Ba2CaSeO6 (Fm-3m); evGW0@PBEsol; calculated minimum direct energy gap 4.814 eV
BaMg2SeS2 (Immm), +1.5% uniaxial strain along [001]; HSE06; calculated VBM–CBM gap 2.76 eV
CaNiSn (P4/nmm); HSE06 (remark: without LO-TO splitting); highest optical phonon frequency at Γ 199 cm⁻¹
antifluorite Mg2C, (001) plane strained biaxially by +1.5%; SevenNet-0+D3(BJ) (machine-learned potential); frequency of the lowest Γ-point optical mode (negative values denote imaginary frequencies) 335.1 cm⁻¹